DFT results

When Na3Cl2Br (space group P-3m1) is calculated with TPSS, the electron effective mass m* is 0.37 m_0.

When MgCdHg2Se4 (space group I-42m) (+3% equibiaxial strain in (110), other strain components zero) is calculated with DFT-HSE06, the computed min. direct gap is 0.881 eV, the energy relative to the unstrained structure is 16.61 meV atom⁻¹ and the mean in-plane normal stress in the tension-positive convention is 2.991 GPa.

We ran WC on Mo3CrN4 (space group R-3m) (remark: doubtful: it includes the strain energy of another functional's geometry) and found that its E_form is -0.57 eV/atom.

We ran DFT-PBEsol on VCo2Ga (space group Fm-3m) and found that its electronic density of states near the Fermi level (within about 0.2 eV) is 0.493 states/eV per atom, its Fermi-surface average of vF is 2.373 10⁵ m/s, its electron spin polarization in an energy window around EF is 82.31 %, its G_Hill is 95.53 GPa, its Young's modulus (Voigt–Reuss–Hill average) is 250.9 GPa and its C11 is 297.5 GPa.

We ran MACE-MPA-0 (machine-learned potential) on BiMoN2 (space group R-3m) (remark: doubtful: it relaxed to a cell whose proportions differ from the given one's by over 8%) and found that its wavenumber of the lowest-lying optical phonon at the Brillouin zone centre (negative if imaginary) is -255.1 cm^-1.

When Co3Pd4Ni (space group Pmm2) (-0.5% [010] uniaxial strain) is calculated with DFT-PBEsol, the lattice constant a is 2.656 angstrom, the unit cell dimension b is 4.209 angstrom, the unit-cell edge length c is 9.068 angstrom, the density ρ is 10.83 g/cm³, the average nearest-neighbour interatomic distance is 2.563 angstrom and the shortest bond length from Pd to its first coordination sphere is 2.556 angstrom.

We ran SevenNet-l3i5 (machine-learned potential) on RuPt2PdSi4 (space group Pm) and found that its wavenumber of the lowest-lying optical phonon at the Brillouin zone centre (negative if imaginary) is 46.68 cm^-1.

When BaPbAl4S8 (space group P422) (-3% (100) biaxial strain) is calculated with DFT-HSE06, the unit-cell edge length c is 5.731 angstrom, the density ρ is 3.570 g/cm³, the average nearest-neighbour interatomic distance is 2.366 angstrom, the shortest bond length from Al to its first coordination sphere is 2.239 angstrom, the longest Al–neighbour distance in the first coordination sphere is 2.249 angstrom and the strain perpendicular to the (100) plane is 2.410 %.

When CaZrN2 (space group I4_1/amd) is calculated with HSEsol, the computed min. direct gap is 0.827 eV.

We ran r²SCAN+D3(BJ) on C14H4O12 (space group P-1) and found that its E_form is -0.22 eV/atom.

When bcc SF6 (external pressure of 4 GPa) is calculated with HSE06+D3, the computed min. direct gap is 9.446 eV.

We ran DFT-r2SCAN on HfPdAu6 (space group C2) and found that its atomic volume is 17.4 A^3/atom.

When V3Se2Te4 (space group P3m1) (FM spin arrangement) is calculated with r²SCAN+D3(BJ), the magnetization M is 0.34 μB/atom.

When ZrTa3Ge2 (space group Fmm2) is calculated with PET-OMAD-S (machine-learned potential), the G_Hill is 89.70 GPa, the Young's modulus (Voigt–Reuss–Hill average) is 229.1 GPa, the ν (Hill average) is 0.277, the polycrystalline longitudinal elastic wave velocity vl is 4.808 km s⁻¹, the transverse elastic wave velocity in the polycrystal is 2.671 km s⁻¹ and the θD from elastic constants is 343.4 K.

When Fe3Co2Al3 (space group R3m) (external pressure of 9 GPa) is calculated with PBEsol+DMFT, the maximum dynamically screened moment of a d shell in the paramagnetic state is 2.214 μ_B and the maximum equal-time d-shell moment is 2.535 μ_B.

We ran rev-vdW-DF2 on Mo4Te7Se (space group Cm) (-2.4% biaxial strain in the (100) plane) and found that its energy relative to the unstrained structure is 14.96 meV atom⁻¹ and its mean in-plane normal stress in the tension-positive convention is -4.101 GPa.